First-principles data

Q: What does SOGGA give for La<sub>2</sub>YIn<sub>3</sub>Se<sub>5</sub>S (space group No. 1) (remark: doubtful: it includes the strain energy of another functional's geometry)?
A: The alloy formation enthalpy from the C2/m parent compounds La<sub>2</sub>YIn<sub>3</sub>S<sub>6</sub> and La<sub>2</sub>YIn<sub>3</sub>Se<sub>6</sub> is -0.792 meV atom⁻¹.

Task: estimate the PBEsol result for ordered K<sub>0.5</sub>Rb<sub>1.5</sub>TeBr<sub>4</sub>I<sub>2</sub> (space group No. 6).
Answer: formation energy per atom -1.12 eV per atom

Task: estimate the vdW-DF3-opt2 result for a neutral H interstitial in Zr<sub>6</sub>RhAl<sub>2</sub> (space group No. 189) (27-site supercell, all Δμ = 0 relative to the elemental phases) (remark: doubtful: it includes the strain energy of another functional's geometry).
Answer: energy of formation -0.78 eV

Q: What does r²SCAN give for In<sub>5</sub>GeSe<sub>2</sub>S<sub>2</sub> (space group No. 12)?
A: The average DOS within approximately ±0.4 eV of the Fermi level is 0.248 states/eV per atom.

Task: estimate the PBEsol result for the (110) surface of Cs2Rh2NiS4 (space group Fmmm) (5.1 Å film).
Answer: average DOS within approximately ±0.2 eV of the Fermi level 0.730 states/eV per atom, DOS spin polarization near E<sub>F</sub> -0.71 % and highest spin magnetic moment among all atomic sites 0.487 Bohr magnetons

Q: What does BEEF-vdW give for Ti<sub>3</sub>Se<sub>5</sub>Te (space group No. 157)?
A: The calculated bandgap is 0.00 eV.

Q: What does HSE06 give for a (10-10)-oriented surface of MnCu<sub>4</sub>In (space group No. 186) (film thickness 4.2 Å)?
A: The net magnetization is 0.75 μB/atom.

Q: What does rVV10 give for Zr<sub>3</sub>TaTe<sub>8</sub> (space group No. 166) (remark: without LO-TO splitting)?
A: The highest phonon wavenumber at q = 0 (without LO–TO splitting) is 205 cm⁻¹.

Task: estimate the r2SCAN+rVV10 result for the (110) surface of Ni4Si (space group I4/m) (7.7 Å film).
Answer: calculated bandgap 0.00 eV

Q: What does PBEsol give for the (010) surface of CsBr3 (space group Pnma) (9.8 Å film)?
A: The VBM depth below vacuum is 5.93 eV.

Q: What does LC-ωPBE give for a neutral P vacancy defect in RaCd<sub>2</sub>P<sub>2</sub> (space group No. 139) (calculated in a cell of 25 atoms) (remark: doubtful)?
A: The total magnetic moment per cell is 0.250 Bohr magnetons and the highest spin magnetic moment among all atomic sites is 0.011 Bohr magnetons.

Task: estimate the rVV10 result for I replacing Te (site 1 of 3) in TiPt<sub>2</sub>Se<sub>3</sub>Te<sub>3</sub> (space group No. 156) (site fraction 1/12).
Answer: average DOS within approximately ±0.4 eV of the Fermi level 0.540 states/eV per atom, DOS spin polarization near E<sub>F</sub> 25.36 % and total magnetic moment per cell 1.565 Bohr magnetons

Task: estimate the SCAN+rVV10 result for Mn replacing Cu in CuInHfSe<sub>4</sub> (space group No. 74) (site fraction 1/4) (remark: doubtful: the moment doesn't fit the electron count, so bands are partly filled on this k-mesh).
Answer: total magnetic moment per cell 5.323 Bohr magnetons and highest spin magnetic moment among all atomic sites 4.353 Bohr magnetons

Task: estimate the r²SCAN result for a (1 0 0)-oriented surface of VPt<sub>2</sub>Pd<sub>6</sub> (space group No. 69) (film thickness 3.8 Å).
Answer: specific surface energy 1.86 J/m²

Q: What does r2SCAN+rVV10 give for Cr substituting for Cu (4-fold site) in α-Cu3V2O8 (space group P-1) (1 in 6) (remark: doubtful: the moment doesn't fit the electron count, so bands are partly filled on this k-mesh)?
A: The total magnetic moment per cell is 8.89 Bohr magnetons and the highest spin magnetic moment among all atomic sites is 3.093 Bohr magnetons.

Task: estimate the r²SCAN result for Ag replacing Si in ThSi2-type YSi<sub>2</sub> (site fraction 1/20).
Answer: average DOS within approximately ±0.4 eV of the Fermi level 0.391 states/eV per atom